Computed values

Q: What does r2SCAN give for the (V_Ga + In_Ga) complex in β-Ga₂O₃ (space group C2/m, No. 12) (q = -3 e, on the Ga site with 4 O neighbours at 1.84 to 1.87 Å, the Ga site with 4 O neighbours at 1.84 to 1.87 Å, the Ga site with 4 O neighbours at 1.84 to 1.87 Å and the Ga site with 6 O neighbours at 1.94 to 2.08 Å) (remark: such values missed their lab check)?
A: The initial-state O 1s binding-energy shift from the perfect crystal (mean over 2 atoms 1.5 Å from the defect's centre) is -0.81 eV, the initial-state O 1s binding-energy shift from the perfect crystal (one atom 2.1 Å from the defect's centre) is -1.51 eV, the initial-state O 1s binding-energy shift from the perfect crystal (one atom 2.4 Å from the defect's centre) is -1.54 eV, the initial-state O 1s binding-energy shift from the perfect crystal (one atom 2.7 Å from the defect's centre) is -1.40 eV, the initial-state O 1s binding-energy shift from the perfect crystal (one atom 2.8 Å from the defect's centre) is -1.44 eV and the initial-state O 1s binding-energy shift from the perfect crystal (mean over 2 atoms 3.0 Å from the defect's centre) is -1.29 eV.

Q: What does r2SCAN give for Sc on Hf's site next to Ta on Hf's site in monoclinic HfO2 (space group P21/c) (charge 0) (remark: such values missed their lab check)?
A: The initial-state O 1s binding-energy shift from the perfect crystal (one atom 1.2 Å from the defect's centre) is 0.16 eV, the initial-state O 1s binding-energy shift from the perfect crystal (one atom 1.3 Å from the defect's centre) is 0.34 eV, the initial-state O 1s binding-energy shift from the perfect crystal (one atom 2.4 Å from the defect's centre) is 0.59 eV, the initial-state O 1s binding-energy shift from the perfect crystal (one atom 2.5 Å from the defect's centre) is -0.30 eV, the initial-state O 1s binding-energy shift from the perfect crystal (one atom 2.6 Å from the defect's centre) is 0.10 eV and the initial-state O 1s binding-energy shift from the perfect crystal (one atom 2.7 Å from the defect's centre) is -0.15 eV.

Task: estimate the r2SCAN result for the (N_O + C_O) complex in monoclinic ZrO₂ (O site (3 × Zr, 2.05–2.16 Å), q = +3) (remark: such values missed their lab check).
Answer: initial-state O 1s binding-energy shift from the perfect crystal (one atom 2.5 Å from the defect's centre) 0.95 eV, initial-state O 1s binding-energy shift from the perfect crystal (one atom 2.6 Å from the defect's centre) 0.58 eV, initial-state O 1s binding-energy shift from the perfect crystal (mean over 2 atoms 2.7 Å from the defect's centre) 0.51 eV, initial-state O 1s binding-energy shift from the perfect crystal (one atom 2.8 Å from the defect's centre) 1.00 eV, initial-state O 1s binding-energy shift from the perfect crystal (one atom 3.2 Å from the defect's centre, the lower in value of 2 sorts there) 0.35 eV and initial-state O 1s binding-energy shift from the perfect crystal (one atom 3.2 Å from the defect's centre, the higher in value of 2 sorts there) 0.68 eV

Q: What does r2SCAN give for Ag_Hf in HfZrO₄ (space group Pc, No. 7) (defect with net charge -1 in the polar orthorhombic polymorph, (001) planes occupied alternately by hafnium and zirconium) (remark: such values missed their lab check)?
A: The initial-state O 1s binding-energy shift from the perfect crystal (one atom 2.7 Å from the defect's centre) is -0.58 eV, the initial-state O 1s binding-energy shift from the perfect crystal (one atom 3.2 Å from the defect's centre) is -0.08 eV and the initial-state O 1s binding-energy shift from the perfect crystal (one atom 3.6 Å from the defect's centre) is -0.13 eV.

Q: What does r2SCAN give for the (Li_Zn + In_Zn) complex in ZnO (in the q = 0 charge state) (remark: such values missed their lab check)?
A: The initial-state O 1s binding-energy shift from the perfect crystal (one atom 1.2 Å from the defect's centre) is -0.11 eV, the initial-state O 1s binding-energy shift from the perfect crystal (one atom 2.0 Å from the defect's centre) is -0.43 eV, the initial-state O 1s binding-energy shift from the perfect crystal (mean over 2 atoms 2.7 Å from the defect's centre) is 0.45 eV, the initial-state O 1s binding-energy shift from the perfect crystal (mean over 2 atoms 3.1 Å from the defect's centre) is -0.74 eV, the initial-state O 1s binding-energy shift from the perfect crystal (one atom 3.5 Å from the defect's centre) is 0.43 eV and the initial-state O 1s binding-energy shift from the perfect crystal (one atom 4.5 Å from the defect's centre) is -0.12 eV.

Q: What does r2SCAN give for the (Ge_Al + Ca_Al) complex in α-Al₂O₃ (space group R3̄c, No. 167) (in the q = 0 charge state) (remark: such values missed their lab check)?
A: The initial-state O 1s binding-energy shift from the perfect crystal (mean over 3 atoms 1.6 Å from the defect's centre) is 0.12 eV, the initial-state O 1s binding-energy shift from the perfect crystal (mean over 3 atoms 2.8 Å from the defect's centre) is -0.84 eV, the initial-state O 1s binding-energy shift from the perfect crystal (mean over 3 atoms 2.9 Å from the defect's centre) is 0.61 eV and the initial-state O 1s binding-energy shift from the perfect crystal (mean over 2 atoms 4.6 Å from the defect's centre) is -0.34 eV.

Q: What does r2SCAN give for P on Ge's site next to Y on Ge's site in alpha-quartz GeO2 (space group P3121) (charge 0) (remark: such values missed their lab check)?
A: The initial-state O 1s binding-energy shift from the perfect crystal (one atom 0.8 Å from the defect's centre) is -0.44 eV, the initial-state O 1s binding-energy shift from the perfect crystal (one atom 2.1 Å from the defect's centre) is 0.84 eV, the initial-state O 1s binding-energy shift from the perfect crystal (one atom 2.7 Å from the defect's centre, the lower in value of 2 sorts there) is -1.45 eV, the initial-state O 1s binding-energy shift from the perfect crystal (one atom 2.7 Å from the defect's centre, the higher in value of 2 sorts there) is 0.94 eV, the initial-state O 1s binding-energy shift from the perfect crystal (one atom 2.8 Å from the defect's centre) is 0.39 eV and the initial-state O 1s binding-energy shift from the perfect crystal (one atom 2.9 Å from the defect's centre) is -1.54 eV.

Task: estimate the r2SCAN result for Si on La's site next to a vacancy of O in hexagonal La2O3 (space group P-3m1) (charge +3, on the O site with 6 La at 2.73 Å and the O site with 4 La at 2.37 to 2.45 Å) (remark: such values missed their lab check).
Answer: initial-state O 1s binding-energy shift from the perfect crystal (one atom 1.5 Å from the defect's centre) 0.27 eV, initial-state O 1s binding-energy shift from the perfect crystal (one atom 2.4 Å from the defect's centre) 0.82 eV, initial-state O 1s binding-energy shift from the perfect crystal (one atom 3.2 Å from the defect's centre) 0.82 eV, initial-state O 1s binding-energy shift from the perfect crystal (one atom 3.8 Å from the defect's centre) 0.32 eV, initial-state O 1s binding-energy shift from the perfect crystal (one atom 4.3 Å from the defect's centre) 0.45 eV and initial-state O 1s binding-energy shift from the perfect crystal (one atom 4.5 Å from the defect's centre) 0.76 eV